Simulation summary

Crystal	Symmetry	Case	Method	Volume [Å³ per atom]
Co2PdSe4	P1, triclinic	Cm order	PBEsol	16
CaIr2In2	I4/mmm, tetragonal	started as Fmmm	r²SCAN	22